Relaxed structures from a DFT study of the step Ga(CH3)3(g) → Ga(CH3)2* + CH3* (at two bonded surface atoms (bare Si and bare Si)) on otherwise H-covered Si(110)

They can include metastable forms, forms that only their symmetry keeps from distorting, and reference structures, such as a clean host or a free molecule. Many lattices were held, and may come from another functional. Learned potentials proposed many of the starting structures, and made any amorphous part.

A slab (3 C, 1 Ga, 31 H and 60 Si atoms), relaxed in r2SCAN+rVV10 with the first 24 atoms held:
95
Lattice="11.5311 0 0 0 10.8716 0 0 0 23" pbc="T T F"
H 0 0.499 4.75
H 3.844 0.499 4.75
H 7.687 0.499 4.75
H 1.922 3.578 4.75
H 5.766 3.578 4.75
H 9.609 3.578 4.75
H 0 5.934 4.75
H 3.844 5.934 4.75
H 7.687 5.934 4.75
H 1.922 9.014 4.75
H 5.766 9.014 4.75
H 9.609 9.014 4.75
Si 0 1.359 5.967
Si 3.844 1.359 5.967
Si 7.687 1.359 5.967
Si 1.922 2.718 5.967
Si 5.766 2.718 5.967
Si 9.609 2.718 5.967
Si 0 6.795 5.967
Si 3.844 6.795 5.967
Si 7.687 6.795 5.967
Si 1.922 8.154 5.967
Si 5.766 8.154 5.967
Si 9.609 8.154 5.967
Si 3.845 0.004 7.886
Si 7.686 0 7.875
Si 1.924 4.077 7.876
Si 5.764 4.073 7.887
Si 9.608 4.08 7.875
Si 0.001 5.432 7.875
Si 3.845 5.433 7.876
Si 7.685 5.433 7.878
Si 1.925 9.515 7.876
Si 5.764 9.515 7.875
Si 9.608 9.514 7.876
Si 0 10.869 7.874
Si 0.001 1.368 9.78
Si 3.846 1.36 9.813
Si 7.686 1.364 9.787
Si 1.925 2.721 9.793
Si 5.765 2.722 9.818
Si 9.609 2.722 9.79
Si 0 6.794 9.788
Si 3.845 6.788 9.795
Si 7.684 6.791 9.796
Si 1.923 8.147 9.787
Si 5.763 8.149 9.785
Si 9.609 8.146 9.786
Si 0 0.011 11.691
Si 1.916 4.08 11.71
Si 9.61 4.085 11.708
Si 0.001 5.443 11.71
Si 3.847 5.423 11.712
Si 7.683 5.432 11.719
Si 1.917 9.52 11.691
Si 5.765 9.511 11.697
Si 9.618 9.519 11.688
Si 3.842 10.863 11.732
Si 7.691 10.862 11.688
Si 5.766 4.06 11.764
Si 7.684 1.35 13.589
Si 11.528 1.375 13.598
Si 1.939 2.692 13.598
Si 9.599 2.704 13.602
Si 0.001 6.818 13.617
Si 3.839 6.817 13.599
Si 7.71 6.828 13.607
Si 5.771 8.142 13.599
Si 1.924 8.158 13.595
Si 9.623 8.174 13.605
Si 3.832 1.305 13.679
Si 5.745 2.667 13.676
H 7.742 0.466 14.795
H 11.503 0.483 14.795
H 1.927 3.562 14.817
H 9.592 3.568 14.824
H 0.002 5.954 14.837
H 3.806 5.981 14.836
H 7.745 5.991 14.844
H 1.955 9.034 14.812
H 5.757 9.018 14.808
H 9.619 9.045 14.82
C 5.766 3.589 15.327
H 6.61 4.278 15.4
H 4.844 4.154 15.482
Ga 3.716 0.357 15.906
H 5.862 2.853 16.134
H 6.244 10.747 16.395
H 1.327 10.575 16.613
H 1.554 1.439 16.787
C 2.038 0.469 16.931
C 5.302 10.691 16.939
H 5.167 9.668 17.304
H 5.355 0.47 17.82
H 2.248 0.33 17.995

A slab (3 C, 1 Ga, 31 H and 60 Si atoms), relaxed in rev-vdW-DF2 with the first 24 atoms held:
95
Lattice="11.5311 0 0 0 10.8716 0 0 0 23" pbc="T T F"
H 0 0.499 4.75
H 3.844 0.499 4.75
H 7.687 0.499 4.75
H 1.922 3.578 4.75
H 5.766 3.578 4.75
H 9.609 3.578 4.75
H 0 5.934 4.75
H 3.844 5.934 4.75
H 7.687 5.934 4.75
H 1.922 9.014 4.75
H 5.766 9.014 4.75
H 9.609 9.014 4.75
Si 0 1.359 5.967
Si 3.844 1.359 5.967
Si 7.687 1.359 5.967
Si 1.922 2.718 5.967
Si 5.766 2.718 5.967
Si 9.609 2.718 5.967
Si 0 6.795 5.967
Si 3.844 6.795 5.967
Si 7.687 6.795 5.967
Si 1.922 8.154 5.967
Si 5.766 8.154 5.967
Si 9.609 8.154 5.967
Si 0 0.001 7.888
Si 3.845 0.009 7.901
Si 7.685 0.004 7.889
Si 1.925 4.074 7.89
Si 5.764 4.068 7.904
Si 9.608 4.077 7.889
Si 0.002 5.435 7.89
Si 3.845 5.436 7.89
Si 7.684 5.436 7.892
Si 1.925 9.513 7.89
Si 5.764 9.512 7.889
Si 9.607 9.511 7.889
Si 0.001 1.367 9.806
Si 3.845 1.357 9.844
Si 7.685 1.362 9.815
Si 1.924 2.723 9.82
Si 9.608 2.725 9.817
Si 0 6.793 9.815
Si 3.846 6.785 9.822
Si 7.682 6.788 9.824
Si 9.608 8.148 9.812
Si 1.924 8.151 9.813
Si 5.763 8.152 9.812
Si 5.764 2.725 9.85
Si 11.53 0.017 11.729
Si 9.609 4.082 11.747
Si 1.916 9.519 11.73
Si 5.764 9.507 11.737
Si 9.618 9.517 11.726
Si 7.69 10.865 11.728
Si 1.914 4.075 11.751
Si 5.765 4.054 11.811
Si 0 5.449 11.75
Si 3.845 5.424 11.752
Si 7.681 5.436 11.76
Si 3.841 10.868 11.778
Si 7.683 1.346 13.647
Si 1.924 8.163 13.649
Si 11.524 1.372 13.654
Si 1.939 2.694 13.657
Si 5.741 2.667 13.738
Si 9.597 2.711 13.659
Si 0 6.815 13.676
Si 3.837 6.812 13.653
Si 7.713 6.826 13.664
Si 5.771 8.142 13.654
Si 9.624 8.183 13.663
Si 3.829 1.293 13.75
H 11.492 0.458 14.85
H 7.744 0.443 14.854
H 1.921 3.584 14.878
H 9.593 3.595 14.882
H 0.001 5.931 14.898
H 3.8 5.958 14.895
H 7.751 5.97 14.903
H 5.755 9.036 14.864
H 1.96 9.056 14.87
H 9.619 9.076 14.878
C 5.767 3.602 15.396
H 6.618 4.296 15.463
H 4.838 4.175 15.55
Ga 3.716 0.326 15.992
H 5.864 2.863 16.212
H 6.262 10.724 16.453
H 1.294 10.578 16.678
H 1.567 1.448 16.888
C 2.025 0.454 17.02
C 5.324 10.667 17.02
H 5.195 9.64 17.399
H 5.385 0.464 17.897
H 2.229 0.29 18.089

A slab (3 C, 1 Ga, 31 H and 60 Si atoms), relaxed in PBEsol with the first 24 atoms held:
95
Lattice="11.5311 0 0 0 10.8716 0 0 0 23" pbc="T T F"
H 0 0.499 4.75
H 3.844 0.499 4.75
H 7.687 0.499 4.75
H 1.922 3.578 4.75
H 5.766 3.578 4.75
H 9.609 3.578 4.75
H 0 5.934 4.75
H 3.844 5.934 4.75
H 7.687 5.934 4.75
H 1.922 9.014 4.75
H 5.766 9.014 4.75
H 9.609 9.014 4.75
Si 0 1.359 5.967
Si 3.844 1.359 5.967
Si 7.687 1.359 5.967
Si 1.922 2.718 5.967
Si 5.766 2.718 5.967
Si 9.609 2.718 5.967
Si 0 6.795 5.967
Si 3.844 6.795 5.967
Si 7.687 6.795 5.967
Si 1.922 8.154 5.967
Si 5.766 8.154 5.967
Si 9.609 8.154 5.967
Si 3.844 0.006 7.888
Si 7.686 0.001 7.876
Si 1.924 4.077 7.877
Si 5.764 4.072 7.889
Si 9.608 4.08 7.876
Si 0.001 5.432 7.876
Si 3.845 5.433 7.876
Si 7.684 5.433 7.878
Si 1.925 9.515 7.877
Si 5.763 9.515 7.876
Si 9.607 9.513 7.877
Si 0 10.869 7.875
Si 0.001 1.368 9.782
Si 3.846 1.36 9.818
Si 7.686 1.365 9.789
Si 1.924 2.721 9.795
Si 5.765 2.722 9.821
Si 9.609 2.723 9.793
Si 0 6.794 9.791
Si 3.845 6.788 9.796
Si 7.683 6.789 9.799
Si 1.923 8.148 9.789
Si 5.763 8.149 9.787
Si 9.608 8.146 9.788
Si -0.001 0.011 11.695
Si 1.916 4.077 11.715
Si 9.61 4.086 11.711
Si 0.002 5.444 11.715
Si 3.847 5.421 11.712
Si 7.68 5.431 11.722
Si 1.918 9.522 11.694
Si 5.764 9.511 11.699
Si 9.617 9.519 11.691
Si 3.843 10.867 11.74
Si 7.69 10.863 11.692
Si 5.765 4.054 11.77
Si 7.68 1.352 13.595
Si 11.529 1.375 13.602
Si 1.944 2.686 13.603
Si 9.599 2.704 13.605
Si 0.001 6.82 13.622
Si 3.838 6.815 13.598
Si 7.707 6.827 13.611
Si 5.768 8.142 13.602
Si 1.926 8.16 13.598
Si 9.621 8.174 13.61
Si 3.834 1.295 13.7
Si 5.741 2.671 13.689
H 7.739 0.458 14.813
H 11.505 0.477 14.814
H 1.921 3.566 14.832
H 9.595 3.578 14.836
H 3.807 5.967 14.847
H 1.964 9.05 14.825
H 5.747 9.029 14.823
H 9.616 9.057 14.834
H 0.003 5.947 14.853
H 7.737 5.977 14.857
C 5.771 3.62 15.326
H 6.636 4.302 15.383
H 4.851 4.215 15.459
Ga 3.722 0.331 15.923
H 5.848 2.894 16.156
H 6.259 10.74 16.36
H 1.319 10.548 16.585
H 1.563 1.424 16.782
C 2.038 0.439 16.929
C 5.32 10.678 16.931
H 5.198 9.648 17.31
H 5.387 0.47 17.814
H 2.23 0.285 18.004
